Simulation summary

SevenNet-l3i5 (machine-learned potential) gives PtAsS (space group Pmn2₁) (remark: without LO-TO splitting) a top zone-centre optical mode of 269 cm⁻¹.
DFT-HSE06 gives Ga₇P₃As₄ (space group R3m) a calculated direct band gap of 1.720 eV and a mh* (harmonic average over directions) of 0.215 mₑ.
HSEsol gives CuTi₂Ge (space group P4/mmm) (-1% biaxial strain in the (001) plane) (remark: without LO-TO splitting) a top zone-centre optical mode of 351 cm⁻¹.
SevenNet-0 (machine-learned potential) predicts that Hg₅ZnLa₂Si₂ (space group Amm2) has a maximum phonon frequency at Γ (simulation cell) of 331.5 cm⁻¹ and an E_mix (ref. LaZn₃Si and LaHg₃Si, both I4mm) of 11.04 meV atom⁻¹.
DFT-r2SCAN gives AlIn₂Sc (space group P4/mmm) a resistivity ρ at 300 K of 12.1 micro-ohm cm.
SCAN+rVV10 gives half-Heusler PtScSb a mean atomic volume of 20.8 Å3/atom.
rigid-ion Morse (force field) gives CaSr₃O₄ (space group Pm3̄m) (+1% uniaxial strain along [001]) an energy difference ΔE with respect to the unstrained lattice of 0.853 meV atom⁻¹ and a uniaxial stress σ (positive in tension) of 1.654 GPa.
MACE-MPA-0 (machine-learned potential) gives Ni₅Cr (space group Cmmm) a softest optical mode frequency at q = 0 (negative if unstable) of 160.4 cm⁻¹.
LDA+SOC predicts that Sr₃Ba₃S₂Se₄ (space group C2) has a calculated E_gap of 1.79 eV.
LAK predicts that Pd₄Nb (space group I4/m) (-1.5% biaxial strain in the (001) plane) has a near-Fermi-level density of states (DOS, window half-width ≈ 0.2 eV) of 0.692 states/eV per atom.
MACE-MPA-0 (machine-learned potential) predicts that LiPd₂Ca₂ (space group Immm) has a Voigt–Reuss–Hill shear modulus of 23.23 GPa, a Young's modulus (Voigt–Reuss–Hill average) of 59.99 GPa, a Poisson's ratio (Hill) of 0.291, a longitudinal sound speed in the polycrystalline material of 4.181 km/s, a S-wave velocity of the polycrystalline material of 2.270 km/s and a Debye temperature from elastic constants of 268.7 K.
DD-r²SCANH predicts that WN2 (space group Fd-3m) (+1.2% biaxial strain in the (001) plane) has a calculated direct band gap of 1.246 eV.